First-principles data

crystal & symmetry & theory & computed bandgap energy [eV] \\
\hline
Ba$_{5}$Zr$_{5}$Ge$_{2}$S$_{19}$ & P2$_{1}$ & hybrid DFT (HSE06) & 1.86 \\
InGa$_{2}$Se$_{2}$S & Cm & hybrid DFT (HSE06) & 1.74 \\